TiH (Pnma) | GGA-PBEsol | formation energy: -0.41 eV per atom